{"formula": "C-doped Σ11 (332)[1-10] symmetric tilt grain boundary in bcc Mo", "case": "one solute atom per 0.93 nm²", "xc": "r²SCAN", "remark": "this method missed its lab check", "impurity segregation energy at the preferred site with respect to an interstitial position in bulk Mo (negative = exothermic) [eV]": -2.14}